Compound	Space group	Case	Functional	Remark	Result
baddeleyite-type HfO2	-	defect pair of an O-site vacancy and a W dopant on a Hf site, charge -1, spin 3/2, on the O site with 3 Hf at a mean 2.08 Å, about C1 symmetry, nucleus: O with 1 W at 2.02 Å and 2 Hf at 2.02 to 2.09 Å, 2.02 Å from the atom with the most spin	DD-PBE0 on HSE06 geometries	-	¹⁷O A_iso 1.32 MHz; axial component of the ¹⁷O hyperfine tensor, (A∥ − A_iso)/2 1.95 MHz; electric quadrupole interaction constant eQV_zz/h of O-17 -1.86 MHz; Voronoi spin population of the atom 0.120 electrons
baddeleyite (ZrO2)	-	defect pair of an Y dopant on a Zr site and a Ti dopant on a Zr site, charge 0, spin 1/2, about C1 symmetry, nucleus: O with 3 Zr at 2.18 to 2.22 Å and 1 O at 2.33 Å, with the most spin	DD-PBE0 on HSE06 geometries	a lower, rearranged state exists	¹⁷O A_iso -47.3 MHz; axial component of the ¹⁷O hyperfine tensor, (A∥ − A_iso)/2 -109 MHz; electric quadrupole interaction constant eQV_zz/h of O-17 -11.4 MHz; Voronoi spin population of the atom 0.695 electrons
α-Al2O3	R-3c, no. 167	defect pair of an Y dopant on an Al site and a Si dopant on an Al site, charge 0, spin 1/2, about C3 symmetry, nucleus: O with 1 Si at 1.71 Å and 3 Al at 1.90 to 2.11 Å, 1.71 Å from the atom with the most spin, mean of 3 alike	HSE06	this charge is never the stable one	¹⁷O A_iso -41.7 MHz; axial component of the ¹⁷O hyperfine tensor, (A∥ − A_iso)/2 -5.15 MHz; Voronoi spin population of the atom 0.030 electrons; site-projected net spin of s character (PAW sphere) 0.004 electrons; p-orbital spin population in the atom's PAW sphere 0.020 electrons
rutile (TiO2)	-	Co dopant on a Ti site, charge -1, spin 2, about D2h symmetry, nucleus: O with 2 Ti at 1.90 Å and 1 Co at 2.01 Å, 2.01 Å from the atom with the most spin, mean of 4 alike	DD-PBE0 on HSE06 geometries	the ground state is unsure	¹⁷O A_iso -12.8 MHz; axial component of the ¹⁷O hyperfine tensor, (A∥ − A_iso)/2 -3.11 MHz; electric quadrupole interaction constant eQV_zz/h of O-17 -1.81 MHz; Voronoi spin population of the atom 0.115 electrons
ZrHfO4	Pc, no. 7	defect pair of the H interstitial and a Mg dopant on a Hf site, polar orthorhombic phase, Hf and Zr in alternate (001) planes, charge 0, spin 1/2, about C1 symmetry, nucleus: O with 2 Hf at 2.02 to 2.22 Å and 1 Zr at 2.17 Å, 2.59 Å from the atom with the most spin	DD-PBE0 on HSE06 geometries	this charge is never the stable one	¹⁷O A_iso -13.5 MHz; axial component of the ¹⁷O hyperfine tensor, (A∥ − A_iso)/2 -13.6 MHz; electric quadrupole interaction constant eQV_zz/h of O-17 1.84 MHz; Voronoi spin population of the atom 0.078 electrons
zircon-type HfSiO4	-	defect pair of antisite Si on the Hf sublattice and a La dopant on a Hf site, charge -2, spin 1/2, about C1 symmetry, nucleus: O with 1 Si at 1.59 Å and 1 Hf at 2.09 Å, 2.66 Å from the atom with the most spin	r2SCAN on HSE06 geometries	in a test radical the isotropic part was over 25% off the all-electron value	¹⁷O A_iso -86.6 MHz; axial component of the ¹⁷O hyperfine tensor, (A∥ − A_iso)/2 -6.31 MHz
B1 MgO	-	defect pair of the H interstitial and a B dopant on a Mg site, charge +1, spin 1/2, about Cs symmetry, nucleus: O with 1 B at 1.51 Å and 5 Mg at 2.10 to 2.38 Å, 1.51 Å from the atom with the most spin, mean of 2 alike	DD-PBE0 on HSE06 geometries	this charge is never the stable one	¹⁷O A_iso -42.8 MHz; axial component of the ¹⁷O hyperfine tensor, (A∥ − A_iso)/2 -9.44 MHz; electric quadrupole interaction constant eQV_zz/h of O-17 -4.42 MHz; Voronoi spin population of the atom 0.054 electrons
monoclinic ZnGaInO4	P2/m, no. 10	defect pair of a Mg dopant on a Zn site and a Li dopant on a Zn site, Ga and Zn ordered in rows, charge 0, spin 1/2, about C1 symmetry, nucleus: O with 1 Ga at 1.91 Å, 1 Li at 2.03 Å and 1 Zn at 2.03 Å, with the most spin	PBEsol on HSE06 geometries	-	¹⁷O A_iso -22.9 MHz; axial component of the ¹⁷O hyperfine tensor, (A∥ − A_iso)/2 -80.7 MHz; electric quadrupole interaction constant eQV_zz/h of O-17 -7.17 MHz; Voronoi spin population of the atom 0.542 electrons
cubic Y2O3	Ia-3	Ca on Y's site next to Hf on Y's site, charge +1, spin 1/2, on the Y site with 6 O at a mean 2.28 Å and the Y site with 6 O at a mean 2.28 Å, about C1 symmetry, nucleus: O with 3 Y at 2.30 to 2.53 Å and 1 Ca at 2.51 Å, with the most spin	PBEsol on HSE06 geometries	-	¹⁷O A_iso -15.8 MHz; axial component of the ¹⁷O hyperfine tensor, (A∥ − A_iso)/2 -68.8 MHz; electric quadrupole interaction constant eQV_zz/h of O-17 -8.37 MHz; Voronoi spin population of the atom 0.481 electrons
tetragonal rutile SnO2	-	defect pair of a N dopant on an O site and a Ga dopant on a Sn site, charge -1, spin 1/2, about C2v symmetry, nucleus: O with 3 Sn at 2.04 to 2.09 Å, 2.71 Å from the atom with the most spin	r2SCAN on HSE06 geometries	in a test radical the isotropic part was over 25% off the all-electron value	¹⁷O A_iso 6.72 MHz; axial component of the ¹⁷O hyperfine tensor, (A∥ − A_iso)/2 -1.32 MHz
β-Ga2O3	C2/m, no. 12	defect pair of a Cl dopant on an O site and a Ca dopant on a Ga site, charge +1, spin 1/2, on the O site with 3 Ga at a mean 1.91 Å and the Ga site with 6 O at a mean 2.00 Å, about C1 symmetry, nucleus: O with 2 Ga at 1.91 to 2.07 Å and 1 Ca at 2.36 Å, with the most spin	PBEsol on HSE06 geometries	-	¹⁷O A_iso -22.7 MHz; axial component of the ¹⁷O hyperfine tensor, (A∥ − A_iso)/2 -79.0 MHz; electric quadrupole interaction constant eQV_zz/h of O-17 -6.97 MHz; Voronoi spin population of the atom 0.542 electrons
alpha-quartz SiO2	P3_221, no. 154	defect pair of a Zr dopant on a Si site and an As dopant on a Si site, charge 0, spin 1/2, about C1 symmetry, nucleus: O with 1 As at 1.72 Å and 1 Zr at 1.98 Å, 1.72 Å from the atom with the most spin	DD-PBE0 on HSE06 geometries	this charge is never the stable one	¹⁷O A_iso -5.10 MHz; axial component of the ¹⁷O hyperfine tensor, (A∥ − A_iso)/2 -5.07 MHz; electric quadrupole interaction constant eQV_zz/h of O-17 -6.65 MHz; Voronoi spin population of the atom 0.023 electrons
4H-SiC	-	defect pair of the O interstitial and a Mg dopant on a Si site, 4H polytype, charge -1, spin 1/2, on the quasi-cubic site of Si, about Cs symmetry, nucleus: O with 1 C at 1.35 Å, 1 Si at 1.63 Å and 1 Mg at 1.94 Å, part of the defect, 1.35 Å from the atom with the most spin	DD-PBE0 on HSE06 geometries	-	¹⁷O A_iso -22.8 MHz; axial component of the ¹⁷O hyperfine tensor, (A∥ − A_iso)/2 -16.6 MHz; electric quadrupole interaction constant eQV_zz/h of O-17 -7.69 MHz; Voronoi spin population of the atom 0.093 electrons
tetragonal TiSrO3	I4/mcm, no. 140	Os dopant on a Ti site, charge +3, spin 1/2, about C1 symmetry, nucleus: O with 1 Os at 1.82 Å, 1 Ti at 2.22 Å and 2 Sr at 2.77 to 2.82 Å, 1.82 Å from the atom with the most spin	DD-PBE0 on HSE06 geometries	some of the distortion may be the host's own	¹⁷O A_iso 1.47 MHz; axial component of the ¹⁷O hyperfine tensor, (A∥ − A_iso)/2 -2.03 MHz; electric quadrupole interaction constant eQV_zz/h of O-17 -1.16 MHz; Voronoi spin population of the atom -0.022 electrons
tetragonal GeO2	-	defect pair of a N dopant on an O site and a F dopant on an O site, charge +1, spin 1/2, about C2v symmetry, nucleus: O with 3 Ge at 1.88 to 1.91 Å, 3.18 Å from the atom with the most spin, mean of 2 alike	PBEsol on HSE06 geometries	-	¹⁷O A_iso 0.64 MHz; axial component of the ¹⁷O hyperfine tensor, (A∥ − A_iso)/2 -0.44 MHz; electric quadrupole interaction constant eQV_zz/h of O-17 7.78 MHz; Voronoi spin population of the atom 0.001 electrons